DFT results

r2SCAN predicts that ThGaSi (I41md) has an incompressibility of 105 GPa. r²SCAN+U gives CaMnFe4O8 (R3m) an incompressibility of 158 GPa. r2SCAN gives YbPaO3 (Pnma) an incompressibility of 135 GPa. r²SCAN+rVV10 predicts that SrCaAu2As2 (Pnnm) has an incompressibility of 69 GPa.